Computed values

r2SCAN+SOC gives the (101) surface of BaMgAu in P4/nmm (11.9 Å film) an electronic density of states near the Fermi level (within about 0.2 eV) of 0.731 states/eV per atom.

r²SCAN gives a (100) slab of GdCoSi3 in I4mm, No. 107 (d_slab = 8.1 Å) an electronic density of states near the Fermi level (within about 0.2 eV) of 0.385 states/eV per atom, a spin polarisation in the vicinity of the Fermi level of -19.29 % and a highest spin magnetic moment among all atomic sites of 7.083 μB.

r2SCAN+rVV10 gives a (11-20) slab of In2AuCoSb2 in R-3m, No. 166 (d_slab = 8.9 Å) an electronic density of states near the Fermi level (within about 0.2 eV) of 0.519 states/eV per atom.

HSE12+SOC predicts that a (100) slab of ScZr2In3 in Cmmm, No. 65 (d_slab = 4.4 Å) has an electronic density of states near the Fermi level (within about 0.2 eV) of 0.434 states/eV per atom.

r²SCAN predicts that a (010) slab of CrRh2 in Cmcm, No. 63 (d_slab = 13.7 Å) has an electronic density of states near the Fermi level (within about 0.2 eV) of 1.259 states/eV per atom.

HSEsol gives a (001) slab of Ca2RhN2 in I4/mmm, No. 139 (d_slab = 6.1 Å) an electronic density of states near the Fermi level (within about 0.2 eV) of 0.589 states/eV per atom.

r2SCAN+SOC gives a (101) slab of Ta3WRu2 in P4/mmm, No. 123 (d_slab = 9.0 Å) an electronic density of states near the Fermi level (within about 0.2 eV) of 0.754 states/eV per atom.

r²SCAN predicts that a (101) slab of Nb2Co2In in P4/mbm, No. 127 (d_slab = 7.0 Å) has an electronic density of states near the Fermi level (within about 0.2 eV) of 0.902 states/eV per atom.

r2SCAN+SOC gives a (100) slab of LaPdGeN in P4/nmm, No. 129 (d_slab = 3.9 Å) (remark: doubtful) an electronic density of states near the Fermi level (within about 0.2 eV) of 0.344 states/eV per atom.

WC gives Nb7Ru in I4/mmm an electronic density of states near the Fermi level (within about 0.2 eV) of 0.822 states/eV per atom.

HISS gives ScHfSn in P4/nmm, No. 129 an electronic density of states near the Fermi level (within about 0.2 eV) of 0.363 states/eV per atom.

mTASK predicts that a (001) slab of IrRh8 in I4/mmm, No. 139 (d_slab = 7.6 Å) has an electronic density of states near the Fermi level (within about 0.2 eV) of 1.744 states/eV per atom.

r²SCAN gives SrAu2AgZn2 in P-3m1, No. 164 an electronic density of states near the Fermi level (within about 0.2 eV) of 0.371 states/eV per atom.

optB88-vdW gives PtTa2Se6 in C2/m, No. 12 an electronic density of states near the Fermi level (within about 0.2 eV) of 0.163 states/eV per atom.

r²SCAN gives a (10-10) slab of Ba3FeSb2O6 in P-3m1, No. 164 (d_slab = 5.0 Å) (remark: not the ground state) an electronic density of states near the Fermi level (within about 0.2 eV) of 0.391 states/eV per atom and a highest spin magnetic moment among all atomic sites of 3.781 μB.

GGA-PBEsol gives a (110) slab of ruthenium monoboride (RuB) in I41md, No. 109 (d_slab = 5.0 Å) an electronic density of states near the Fermi level (within about 0.2 eV) of 0.882 states/eV per atom.

GGA-PBEsol predicts that the (001) surface of LaAuZn2 in Cmcm (13.5 Å film) has an electronic density of states near the Fermi level (within about 0.2 eV) of 0.691 states/eV per atom.

r²SCAN predicts that the (010) surface of Nb4W3 in Cm (6.4 Å film) has an electronic density of states near the Fermi level (within about 0.2 eV) of 1.109 states/eV per atom.

r2SCAN+SOC predicts that MgZrPdAg in F-43m has an electronic density of states near the Fermi level (within about 0.2 eV) of 0.731 states/eV per atom and an average Fermi velocity of 4.217 10⁵ m/s.

GGA-PBEsol predicts that the (110) surface of Ir7Rh3 in C2/m (11.0 Å film) has an electronic density of states near the Fermi level (within about 0.2 eV) of 1.200 states/eV per atom.

PBEsol+SOC predicts that a (101) slab of RhCo in P4/mmm, No. 123 (d_slab = 10.5 Å) has an electronic density of states near the Fermi level (within about 0.2 eV) of 1.638 states/eV per atom, a highest spin magnetic moment among all atomic sites of 1.909 μB and a magnitude of the largest atomic orbital magnetic moment of 0.114 μB.

HSE gives a (110) slab of La2RuPd in Fm-3m, No. 225 (d_slab = 10.1 Å) an electronic density of states near the Fermi level (within about 0.2 eV) of 0.450 states/eV per atom.

LDA predicts that VCr in Cmmm has an electronic density of states near the Fermi level (within about 0.2 eV) of 0.903 states/eV per atom and an average Fermi velocity of 4.671 10⁵ m/s.

GGA-PBEsol gives the (010) surface of LuNi in Pnma (4.0 Å film) an electronic density of states near the Fermi level (within about 0.2 eV) of 0.519 states/eV per atom.

GGA-PBEsol gives Sr3Au2Sn in P4/mmm an electronic density of states near the Fermi level (within about 0.2 eV) of 0.529 states/eV per atom.

LDA gives Fe5AlSi4 in P4/mmm an electronic density of states near the Fermi level (within about 0.2 eV) of 0.363 states/eV per atom.

r²SCAN predicts that a (0001) slab of Mn2PtNi9 in P-3m1, No. 164 (d_slab = 18.4 Å) has an electronic density of states near the Fermi level (within about 0.2 eV) of 0.778 states/eV per atom and a highest spin magnetic moment among all atomic sites of 3.914 μB.

GGA-PBEsol gives a slab model of the (001) surface of ZrPdIn2 (~10 Å thick, indexed on the ordered crystal's axes, outermost In replaced by Ga) an electronic density of states near the Fermi level (within about 0.2 eV) of 0.689 states/eV per atom.

r2SCAN+D3(BJ) predicts that a (010) slab of Ba2Mg2Ga in C2/c, No. 15 (d_slab = 11.1 Å) has an electronic density of states near the Fermi level (within about 0.2 eV) of 0.745 states/eV per atom.

LDA predicts that an isolated sheet of MoVSeTe3 in C2/m, No. 12 (1 layer thick) has an electronic density of states near the Fermi level (within about 0.2 eV) of 0.679 states/eV per atom, a spin polarisation in the vicinity of the Fermi level of -19.97 % and a highest spin magnetic moment among all atomic sites of 0.741 μB.

MVS gives RuNiCuAl2 in I4mm an electronic density of states near the Fermi level (within about 0.2 eV) of 0.415 states/eV per atom.

GGA-PBEsol gives the (101) surface of Mn3Co7 in P4/mmm (7.2 Å film) (remark: not the ground state; doubtful) an electronic density of states near the Fermi level (within about 0.2 eV) of 1.347 states/eV per atom, a spin polarisation in the vicinity of the Fermi level of -19.87 % and a highest spin magnetic moment among all atomic sites of 3.185 μB.